Formula & Symmetry & Case & Method & Result \\
\hline
AgAu3O8 & Amm2, no. 38 & using the AgCu3O8 cell parameters & PBE+D3(BJ) & mean distance to the closest neighbouring atom 1.994 Å; average Au-site bond length (4 nearest neighbors) 1.991 Å \\
Ni4TiZrSi4 & Cmmm, no. 65 & - & PBEsol & computed Eg 0.00 eV \\